First-principles data

Calculations on BaV2Nb2O9 [Cmc21] with r²SCAN yield a highest spin magnetic moment among all atomic sites of 1.860 μB.
Calculations on Rb2B2VO6 [R-3m] with r²SCAN yield a highest spin magnetic moment among all atomic sites of 1.040 μB.
Calculations on monoclinic LiFeBO$_{3}$ [No. 9] with r²SCAN yield a highest spin magnetic moment among all atomic sites of 3.630 μB.
Calculations on tetragonal PrBiTe$_{2}$Cl$_{2}$ [No. 99] with PBE+D3(BJ) yield a highest spin magnetic moment among all atomic sites of 1.943 μB.
With r²SCAN, we obtain for tetragonal VTaO$_{4}$ [No. 119] (spins alternating (101) planes) a highest spin magnetic moment among all atomic sites of 1.762 μB.
With PBE, we obtain for monoclinic GdInGa$_{2}$O$_{6}$ [No. 8] a highest spin magnetic moment among all atomic sites of 6.771 μB.
Calculations on cubic Mo$_{4}$GaSe$_{8}$ [No. 216] (+1% biaxial strain in the (111) plane) with PBEsol (remark: doubtful: the cells may differ in a second way, such as a distortion that only some of them made, so their differences needn't come from the stated change) yield a highest spin magnetic moment among all atomic sites of 0.165 μB, an E$_{strain}$ of -2.691 meV/atom, an average of the two in-plane principal stresses (tension taken as positive) of 0.661 GPa and an average DOS within approximately ±0.4 eV of the Fermi level of 0.349 states/eV per atom.
With PBEsol, we obtain for orthorhombic lithium nickel oxide (LiNiO$_{2}$) [No. 70] (remark: doubtful) a highest spin magnetic moment among all atomic sites of 0.686 μB.
Calculations on tetragonal Bi$_{2}$FeAlO$_{6}$ [No. 123] with revPBE (remark: doubtful) yield a highest spin magnetic moment among all atomic sites of 2.297 μB.
Calculations on Mn2Sb2Te5 [P-3m1] (+1.5% shear strain between [1-100] and [0001]) with HSEsol yield a highest spin magnetic moment among all atomic sites of 4.485 μB.
Calculations on CeAsO4 [I41/a] with r²SCAN yield a highest spin magnetic moment among all atomic sites of 0.960 μB.
With PBE, we obtain for monoclinic MgMnSeTe [No. 6] a highest spin magnetic moment among all atomic sites of 4.577 μB.